Calculated properties

Within vdW-DF3-opt2, CoTe [No. 87] is found to have a theoretical band gap of 0.00 eV. Within PBEsol, La2Pt2CuAuZn4 [P-4m2] is found to have a theoretical band gap of 0.00 eV.